First-principles data

[HSE06 hybrid DFT] NH4V(HPO3)2 (Cmc21): maximum absolute site-projected moment within V spheres = 1.55 μ_B
[r2SCAN meta-GGA] tetragonal Mn1 Pt3 Sc2 Si4 (P-4m2, no. 115): theoretical E_g = 0.00 eV
[r2SCAN meta-GGA] GaNbO4 (C2/m): elastic stiffness C11 = 267 GPa, elastic stiffness C12 = 151 GPa, elastic stiffness C13 = 127 GPa, elastic stiffness C22 = 325 GPa, elastic stiffness C23 = 112 GPa, elastic stiffness C33 = 325 GPa
[r2SCAN+rVV10 shifted to the HSE06 gap] tetragonal Fr2 H4 Pd1 (P42/mnm, no. 136): static index of refraction (electronic only) = 1.79, high-frequency dielectric constant = 3.22, refractive index at 589 nm = 1.85, long-wavelength refractive-index anisotropy = 0.017, Δn at 589 nm = 0.015, Abbe's number = 21
[r2SCAN + SOC] SbO(AsO4) (P212121): r²SCAN energy gap with spin-orbit interaction = 2.82 eV
[HSE06 hybrid DFT] orthorhombic Fe1 H8 Mg2 Na2 (Pbam, no. 55): theoretical E_g = 4.03 eV
[r2SCAN+rVV10] triclinic (NH4)2Zn5(HPO3)6·4H2O (P-1, no. 2): m*_e (∥ layers) = 0.91 m_0, m_e* (DOS) = 2.6 m_0, 300 K effective density of conduction-band states N_C = 1.1e+20 per cm³, CB1–CB2 separation = 0.58 eV, hole effective mass m_p* = 16 m_0, in-plane hole effective mass m*_h,∥ = 12 m_0
[r2SCAN meta-GGA] monoclinic Ca2 S5 Sb2 (P21/c, no. 14): band gap E_g neglecting spin-orbit coupling (r2SCAN) = 1.77 eV
[r2SCAN meta-GGA] monoclinic Co4 Si5 (P21/m, no. 11): compression modulus = 196 GPa
[r2SCAN+rVV10] monoclinic Bi1 Hf1 Se1 (C2/m, no. 12): real permittivity ε′ at 633 nm = -0.99, imaginary part of the dielectric function at 633 nm = 14
[r2SCAN meta-GGA] Ta3Mo (Cmmm): ε″ (interband, 3 eV) = 19, ε″ (interband, 5 eV) = 16
[r2SCAN meta-GGA] monoclinic N1 P1 S2 Sc4 (P2/m, no. 10): heat of formation = -1.96 eV atom⁻¹
[r2SCAN meta-GGA] Pd2Cu2AgAu2 (C2/m): 4d orbital population per Pd atom (occupied states) = 9.5, occupied Pd 4d band center relative to the Fermi level = -2.35 eV, 3d orbital population per Cu atom (occupied states) = 9.8, occupied Cu 3d band center relative to the Fermi level = -2.34 eV, 4d orbital population per Ag atom (occupied states) = 9.8, occupied Ag 4d band center relative to the Fermi level = -4.58 eV
[r2SCAN+rVV10] hexagonal Cl4 H2 Sc1 Y1 (P-6m2, no. 187): heat of formation = -1.99 eV atom⁻¹
[r2SCAN+rVV10] C12H2AgCl2N4 (P2/c): volume-normalized absorption cross section of a small nanosphere in water (400–700 nm) = 3.5 μm²/μm³, volume-normalized absorption cross section of a small nanosphere in water (700–1350 nm) = 8.5 μm²/μm³
[r2SCAN meta-GGA] trigonal Au2 C1 N1 Ta4 (P-3m1, no. 164): real permittivity ε′ at 633 nm = 1.3, imaginary part of the dielectric function at 633 nm = 23